| compound | system | functional | remark | result |
|---|---|---|---|---|
| Si(110), with one H on each top Si atom | reaction Si-H* + Si3H8 → Si-SiH3* + SiH3(SiH3), 1.25 nm² cell, gas at 10 Pa | transition-state theory on r2SCAN+rVV10 | this method missed its lab check on sticking probabilities | log10(r_net / s⁻¹) per site at 150 °C, competing reactions neglected -24.9; log10(r_net / s⁻¹) per site at 250 °C, competing reactions neglected -20.2; log10(r_net / s⁻¹) per site at 350 °C, competing reactions neglected -17.0; log10(r_net / s⁻¹) per site at 450 °C, competing reactions neglected -14.7 |
| amorphous HfO2 surface with an OH density of 6.7 nm⁻² | reaction Hf(NMe2)4 → HfC8H24N4(H)* (in which the surface's O-H bond parts, with what it took from the surface in brackets; Hf(NMe2)4 = tetrakis(dimethylamido)hafnium) at a full inhibitor layer of octylphosphonic acid (bound by OctPO3H2 + OH* → PC8H17O3* + H* + H2O; 5.0 per nm²), less one molecule per cell,, at a gas pressure of 10 Pa, in a 1.19 nm² simulation cell | transition-state theory on optB88-vdW//r2SCAN+rVV10 | not checked against measurements; from a constrained structure, not a true saddle; one patch of a glass that a learned potential made; the final products' energy is unknown; the reference layer relaxed to a lower form; with estimated vibrations | log10(r_net / s⁻¹) per site at 150 °C, competing reactions neglected -38.8; log10(r_net / s⁻¹) per site at 250 °C, competing reactions neglected -32.4; log10(r_net / s⁻¹) per site at 350 °C, competing reactions neglected -28.1 |
| amorphous SiO2 surface with an OH density of 4.1 nm⁻² | reaction C6H15Si* + H2O → C6H16OSi + H* at a full inhibitor layer of butyl(dimethylamino)dimethylsilane (bound by SiMe2(nBu)(NMe2) + H* → SiC6H15* + C2H7N; 2.1 per nm²), at a gas pressure of 10 Pa, in a 1.45 nm² simulation cell | transition-state theory on optB88-vdW//r2SCAN+rVV10 | r2SCAN+rVV10 missed its lab check on layers' densities and losses; a higher saddle may lie on the way; one patch of a glass that a learned potential made; the slab has a lower form | log10(r_net / s⁻¹) per site at 150 °C, competing reactions neglected -11.1; log10(r_net / s⁻¹) per site at 250 °C, competing reactions neglected -9.0; log10(r_net / s⁻¹) per site at 350 °C, competing reactions neglected -7.5; log10(r_net / s⁻¹) per site at 450 °C, competing reactions neglected -6.4 |
| pristine Cu(111) | reaction [C5H4N]* + Ru(PhEt)(Et-chd) → [C5H4N]Ru(PhEt)* + Et-chd (Ru(PhEt)(Et-chd) = (1-ethyl-1,4-cyclohexadiene)(ethylbenzene)ruthenium) at a full inhibitor layer of pyridine (bound by pyridine → C5H4N* + ½ H2; 4.7 per nm²), at a gas pressure of 10 Pa, in a 1.48 nm² simulation cell | transition-state theory on optB88-vdW//r2SCAN+rVV10 | not checked against measurements; a surface atom is drawn up, over an unknown barrier; from a constrained structure, not a true saddle; the final products' energy is unknown; with estimated vibrations | log10(r_net / s⁻¹) per site at 150 °C, competing reactions neglected -27.9; log10(r_net / s⁻¹) per site at 250 °C, competing reactions neglected -22.4; log10(r_net / s⁻¹) per site at 350 °C, competing reactions neglected -18.7 |
| hydroxylated wurtzite ZnO(0001), with 5.6 bridging OH per nm² | reaction Mo(CO)6 → MoC6O6* (in which the surface's O-H bond parts), 1.08 nm² cell, gas at 10 Pa | transition-state theory on rev-vdW-DF2//r2SCAN+rVV10 | this method missed its lab check on sticking probabilities; the polar slab has an unscreened field; the product can fall back, so it assumes a further step that takes 1 s | log10(r_net / s⁻¹) per site at 150 °C, competing reactions neglected -2.5; log10(r_net / s⁻¹) per site at 250 °C, competing reactions neglected -4.9; log10(r_net / s⁻¹) per site at 350 °C, competing reactions neglected -6.5; log10(r_net / s⁻¹) per site at 450 °C, competing reactions neglected -7.7 |
| pristine TiN(100) | reaction [C3H3N2]* + Ru(EtCp)2 → EtCp* + [C3H3N2]Ru(EtCp)* (Ru(EtCp)2 = bis(ethylcyclopentadienyl)ruthenium) at a full inhibitor layer of imidazole (bound by imidazole → C3H3N2* + ½ H2; 3.9 per nm²), less one molecule per cell,, at a gas pressure of 10 Pa, in a 1.78 nm² simulation cell | transition-state theory on optB88-vdW//r2SCAN+rVV10 | not checked against measurements; a lower path may exist; from a constrained structure, not a true saddle; the constraint may raise the top; the product can fall back, so it assumes a further step that takes 1 s; with estimated vibrations | log10(r_net / s⁻¹) per site at 150 °C, competing reactions neglected -14.4; log10(r_net / s⁻¹) per site at 250 °C, competing reactions neglected -11.6; log10(r_net / s⁻¹) per site at 350 °C, competing reactions neglected -10.2 |
| pristine Ru(0001) | reaction [C5H7O2]* + HfCp2Me2 → Me* + [C5H7O2]Hf(C5H5)2Me* (HfCp2Me2 = bis(cyclopentadienyl)dimethylhafnium) at a full inhibitor layer of acetylacetone (enol) (bound by Hacac → C5H7O2* + ½ H2; 2.5 per nm²), less one molecule per cell,, at a gas pressure of 10 Pa, in a 1.57 nm² simulation cell | transition-state theory on rev-vdW-DF2//r2SCAN+rVV10 | not checked against measurements; from a constrained structure, not a true saddle; the product can fall back, so it assumes a further step that takes 1 s; with estimated vibrations | log10(r_net / s⁻¹) per site at 150 °C, competing reactions neglected 0.7; log10(r_net / s⁻¹) per site at 250 °C, competing reactions neglected -0.1; log10(r_net / s⁻¹) per site at 350 °C, competing reactions neglected -1.7 |
| clean NiSi(010) (Pnma setting, b the shortest axis) | reaction Ru(EtCp)2 → Ru(EtCp)* + EtCp* (Ru(EtCp)2 = bis(ethylcyclopentadienyl)ruthenium) at a full inhibitor layer of aniline (bound by aniline → C6H6N* + H*; 2.7 per nm²), less one molecule per cell,, at a gas pressure of 10 Pa, in a 1.13 nm² simulation cell | transition-state theory on r2SCAN+rVV10 | not checked against measurements; crowded by its periodic images; from a constrained structure, not a true saddle; the slab has a lower form; with estimated vibrations | log10(r_net / s⁻¹) per site at 150 °C, competing reactions neglected 0.1; log10(r_net / s⁻¹) per site at 250 °C, competing reactions neglected -0.1; log10(r_net / s⁻¹) per site at 350 °C, competing reactions neglected -0.5 |
| native cobalt oxide, modelled as wurtzite CoO(0001) with 5.7 bridging OH/nm² | reaction O-H* + MoO2Cl2 → O-MoO2Cl* + HCl at a full inhibitor layer of 3-hexyne (bound by hexyne + H* → C6H11*; 2.8 per nm²), at a gas pressure of 10 Pa, in a 1.40 nm² simulation cell | transition-state theory on optB88-vdW//r2SCAN+rVV10 | not checked against measurements; a higher saddle may lie on the way; an unconfirmed saddle; the separated products may be too high; this method nearly closes the oxide's gap; with estimated vibrations | log10(r_net / s⁻¹) per site at 250 °C, competing reactions neglected -7.2; log10(r_net / s⁻¹) per site at 400 °C, competing reactions neglected -5.7; log10(r_net / s⁻¹) per site at 550 °C, competing reactions neglected -4.8 |
| clean c-TaN(100), distorted | reaction Hf(NMe2)4 → C8H23HfN4* + H* (by C-H scission, on the surface's metal atoms; Hf(NMe2)4 = tetrakis(dimethylamido)hafnium) at a full inhibitor layer of ethanol (bound by EtOH → C2H5O* + ½ H2; 7.8 per nm²), less one molecule per cell,, at a gas pressure of 10 Pa, in a 1.54 nm² simulation cell | transition-state theory on rev-vdW-DF2//r2SCAN+rVV10 | not checked against measurements; a product has no bond to the surface, and might desorb; assumes that the H is carried off; its electronic state is in doubt; the ideal slab's distortion is peculiar to this cell; with estimated vibrations | log10(r_net / s⁻¹) per site at 150 °C, competing reactions neglected -31.4; log10(r_net / s⁻¹) per site at 250 °C, competing reactions neglected -27.1; log10(r_net / s⁻¹) per site at 350 °C, competing reactions neglected -24.1 |
| pristine W(110) | reaction [C4H9S]* + Mo(PhEt)2 → [C4H9S]Mo(PhEt)* + PhEt (Mo(PhEt)2 = bis(ethylbenzene)molybdenum) at a full inhibitor layer of butanethiol (bound by BuSH → C4H9S* + ½ H2; 6.1 per nm²), at a gas pressure of 10 Pa, in a 1.48 nm² simulation cell | transition-state theory on rev-vdW-DF2//r2SCAN+rVV10 | not checked against measurements; a structure isn't fully relaxed; from a constrained structure, not a true saddle; its electronic state is in doubt; the final products' energy is unknown; with estimated vibrations | log10(r_net / s⁻¹) per site at 150 °C, competing reactions neglected -114.6; log10(r_net / s⁻¹) per site at 250 °C, competing reactions neglected -93.3; log10(r_net / s⁻¹) per site at 350 °C, competing reactions neglected -78.8 |
| beta-Si3N4 (0001) with 6.0 OH and 6.0 NH groups per nm² | reaction Ru(C6H6)(chd) → Ru(C6H6)* + chd (Ru(C6H6)(chd) = (benzene)(1,3-cyclohexadiene)ruthenium), at a gas pressure of 10 Pa, in a 1.50 nm² simulation cell | transition-state theory on HSE06-D3(BJ)//r2SCAN+rVV10 | r2SCAN+rVV10 missed its lab check on sticking probabilities; a higher saddle may lie on the way; a lower path may exist; a structure isn't fully relaxed; the saddle covers only part of the step; the saddle may be that of another motion; the slab has a lower form; with estimated vibrations | log10(r_net / s⁻¹) per site at 150 °C, competing reactions neglected -36.6; log10(r_net / s⁻¹) per site at 250 °C, competing reactions neglected -29.9; log10(r_net / s⁻¹) per site at 350 °C, competing reactions neglected -25.4; log10(r_net / s⁻¹) per site at 450 °C, competing reactions neglected -22.1 |
| amorphous MoO3 with 4.1 OH per nm² (a model of molybdenum's native oxide) | reaction O-[C3H9Si]* + Ru(EtCp)2 → O-Ru(EtCp)* + [C3H9Si]EtCp (Ru(EtCp)2 = bis(ethylcyclopentadienyl)ruthenium) at a full inhibitor layer of (dimethylamino)trimethylsilane (bound by SiMe3(NMe2) + H* → SiC3H9* + C2H7N; 2.7 per nm²), less one molecule per cell,, 1.46 nm² cell, gas at 10 Pa | transition-state theory on rev-vdW-DF2//r2SCAN+rVV10 | not checked against measurements; a lower path may exist; a structure isn't fully relaxed; from a constrained structure, not a true saddle; its electronic state is in doubt; one patch of a glass that a learned potential made; the final products' energy is unknown; with estimated vibrations | log10(r_net / s⁻¹) per site at 150 °C, competing reactions neglected -57.6; log10(r_net / s⁻¹) per site at 250 °C, competing reactions neglected -46.8; log10(r_net / s⁻¹) per site at 350 °C, competing reactions neglected -39.4 |
| La2O3(0001) (hexagonal, hydroxylated, 10.0 OH/nm²) | reaction [C6H5N]H* + Hf(NMe2)4 → [C6H5N]Hf(NMe2)3* + HNMe2 (Hf(NMe2)4 = tetrakis(dimethylamido)hafnium) at a full inhibitor layer of aniline (bound by aniline + OH* → C6H6N* + H2O; 3.3 per nm²), at a gas pressure of 10 Pa, in a 1.20 nm² simulation cell | transition-state theory on rev-vdW-DF2//r2SCAN+rVV10 | not checked against measurements; a higher saddle may lie on the way; an unconfirmed saddle; other bonds change too; the slab has a lower form; the surface has many forms, and lower ones may exist; the true top may be higher; with estimated vibrations | log10(r_net / s⁻¹) per site at 150 °C, competing reactions neglected -20.6; log10(r_net / s⁻¹) per site at 250 °C, competing reactions neglected -18.0; log10(r_net / s⁻¹) per site at 350 °C, competing reactions neglected -16.2 |
| Cu2O(100) with 5.6 bridging OH per nm² (a model of copper's native oxide), carrying the product of O-H* + Mo(NtBu)2(NMe2)2 → O-Mo(NtBu)2(NMe2)* + HNMe2 | reaction Mo(NtBu)2(NMe2)* + H2 → MoH(NtBu)2* + HNMe2, at a gas pressure of 10 Pa, in a 1.43 nm² simulation cell | transition-state theory on optB88-vdW//r2SCAN+rVV10 | not checked against measurements; a higher saddle may lie on the way; an approximate top, which may be no true saddle | log10(r_net / s⁻¹) per site at 150 °C, competing reactions neglected -8.1; log10(r_net / s⁻¹) per site at 250 °C, competing reactions neglected -6.1; log10(r_net / s⁻¹) per site at 350 °C, competing reactions neglected -4.7; log10(r_net / s⁻¹) per site at 450 °C, competing reactions neglected -3.8 |
| hydroxylated monoclinic ZrO2 (-111) surface with a bridging OH density of 4.5 nm⁻² | reaction O-H* + Zr(NMe2)4 → O-Zr(NMe2)3* + HNMe2 (Zr(NMe2)4 = tetrakis(dimethylamido)zirconium) at a full inhibitor layer of aniline (bound by aniline + OH* → C6H6N* + H2O; 2.3 per nm²), less one molecule per cell,, at a gas pressure of 10 Pa, in a 1.33 nm² simulation cell | transition-state theory on ωB97M-V//r2SCAN+rVV10 | not checked against measurements; other bonds change too; with estimated vibrations | log10(r_net / s⁻¹) per site at 150 °C, competing reactions neglected 4.2; log10(r_net / s⁻¹) per site at 250 °C, competing reactions neglected 4.1; log10(r_net / s⁻¹) per site at 350 °C, competing reactions neglected 4.1 |
| (110) face of molybdenum with a half monolayer of atomic oxygen adsorbed in threefold hollow positions (2×1 periodicity) | reaction MoO2Cl2 → MoO2Cl* + Cl* at a full inhibitor layer of (dimethylamino)trimethylsilane (bound by SiMe3(NMe2) → SiC3H9* + C2H6N*; 1.1 per nm²), at a gas pressure of 10 Pa, in a 1.82 nm² simulation cell | transition-state theory on rev-vdW-DF2//r2SCAN+rVV10 | not checked against measurements; from a constrained structure, not a true saddle; the inhibitors move aside, over an unknown barrier; the product can fall back, so it assumes a further step that takes 1 s; with estimated vibrations | log10(r_net / s⁻¹) per site at 250 °C, competing reactions neglected 0.2; log10(r_net / s⁻¹) per site at 400 °C, competing reactions neglected -0.1; log10(r_net / s⁻¹) per site at 550 °C, competing reactions neglected -1.6 |
| Si0.5Ge0.5(100), with OH on each dimer's Si and H on its Ge, on alternate sides of the row | reaction O-H* + MoO2Cl2 → O-MoO2Cl* + HCl, 1.22 nm² cell, gas at 10 Pa | transition-state theory on HSE06-D3(BJ)//r2SCAN+rVV10 | r2SCAN+rVV10 missed its lab check on sticking probabilities; a lower, reacted state exists; one random arrangement of the alloy | log10(r_net / s⁻¹) per site at 150 °C, competing reactions neglected 3.6; log10(r_net / s⁻¹) per site at 250 °C, competing reactions neglected 2.8; log10(r_net / s⁻¹) per site at 350 °C, competing reactions neglected 2.2; log10(r_net / s⁻¹) per site at 450 °C, competing reactions neglected 1.8 |
| amorphous Al2O3 with 7.2 OH per nm² | reaction O-H* + MoCl5 → O-MoCl4* + HCl at a full inhibitor layer of octylphosphonic acid (bound by OctPO3H2 → OctPO3H2*; 4.5 per nm²), 1.11 nm² cell, gas at 10 Pa | transition-state theory on r2SCAN+rVV10 | not checked against measurements; from a constrained structure, not a true saddle; one patch of a glass that a learned potential made; the final products' energy is unknown; the reference layer relaxed to a lower form; the slab has a lower form; with estimated vibrations | log10(r_net / s⁻¹) per site at 250 °C, competing reactions neglected -45.6; log10(r_net / s⁻¹) per site at 400 °C, competing reactions neglected -35.9; log10(r_net / s⁻¹) per site at 550 °C, competing reactions neglected -29.8 |
| pristine Co(0001) | reaction CoCp2 → Co(C5H5)* + C5H5* (CoCp2 = bis(cyclopentadienyl)cobalt) at a full inhibitor layer of butanethiol (bound by BuSH → C4H9S* + ½ H2; 6.1 per nm²), at a gas pressure of 10 Pa, in a 1.47 nm² simulation cell | transition-state theory on optB88-vdW//r2SCAN+rVV10 | not checked against measurements; a surface atom is drawn up, over an unknown barrier; from a constrained structure, not a true saddle; its electronic state is in doubt; the final products' energy is unknown; with estimated vibrations | log10(r_net / s⁻¹) per site at 150 °C, competing reactions neglected -50.7; log10(r_net / s⁻¹) per site at 250 °C, competing reactions neglected -41.3; log10(r_net / s⁻¹) per site at 350 °C, competing reactions neglected -34.9 |
| amorphous Ta2O5 surface with an OH density of 4.7 nm⁻² | reaction O-H* + Ru(PhEt)(Et-chd) → O-Ru(PhEt)(Et-chd·H)* (Ru(PhEt)(Et-chd) = (1-ethyl-1,4-cyclohexadiene)(ethylbenzene)ruthenium), at a gas pressure of 10 Pa, in a 1.27 nm² simulation cell | transition-state theory on r2SCAN+rVV10 | this method missed its lab check on sticking probabilities; a lower path may exist; a structure isn't fully relaxed; one patch of a glass that a learned potential made; the path runs on past a lower product; the product can fall back, so it assumes a further step that takes 1 s; the slab has a lower form | log10(r_net / s⁻¹) per site at 150 °C, competing reactions neglected -7.5; log10(r_net / s⁻¹) per site at 250 °C, competing reactions neglected -7.8; log10(r_net / s⁻¹) per site at 350 °C, competing reactions neglected -9.2; log10(r_net / s⁻¹) per site at 450 °C, competing reactions neglected -10.2 |
| amorphous TiO2 surface with an OH density of 4.1 nm⁻² | reaction Ru(acac)2(CO)2 → RuC12H14O6* (in which its C bonds to the surface's O; Ru(acac)2(CO)2 = bis(acetylacetonato)dicarbonylruthenium), at a gas pressure of 10 Pa, in a 1.46 nm² simulation cell | transition-state theory on r2SCAN+rVV10 | this method missed its lab check on sticking probabilities; a lower, reacted state exists; one patch of a glass that a learned potential made; the product can fall back, so it assumes a further step that takes 1 s; with estimated vibrations | log10(r_net / s⁻¹) per site at 150 °C, competing reactions neglected -11.4; log10(r_net / s⁻¹) per site at 250 °C, competing reactions neglected -12.6; log10(r_net / s⁻¹) per site at 350 °C, competing reactions neglected -13.4; log10(r_net / s⁻¹) per site at 450 °C, competing reactions neglected -13.9 |